Simulation summary

Compound, System, Method, Remark, Result
a 2-atom Co cluster on β-Si3N4(10-10) with 4.5 NH2 and 4.5 NH per nm², lowest heaped or upright form, r2SCAN+rVV10, an atom lies within the surface, minimum intra-cluster Co-Co bond length 2.18 Å; shortest interatomic distance to N in the surface 2.06 Å; Q_Bader of the cluster -0.01 e; total Hirshfeld spin moment of the cluster 4.1 Bohr magnetons; adhesion energy from a single-point free-cluster reference at the supported geometry (positive if bound) 2.07 eV
a 6-atom Co cluster on bare rutile TiO2(110), lowest flat-lying form, r2SCAN+rVV10, depends on the slab's thickness, minimum intra-cluster Co-Co bond length 2.32 Å; shortest interatomic distance to O in the surface 1.97 Å; Q_Bader of the cluster 2.38 e; total Hirshfeld spin moment of the cluster 12.3 Bohr magnetons; adhesion energy from a single-point free-cluster reference at the supported geometry (positive if bound) 8.39 eV